DFT results

AlAg in No. 187 by AM05 (remark: doubtful: it includes the strain energy of another functional's geometry) → formation energy -0.07 eV per atom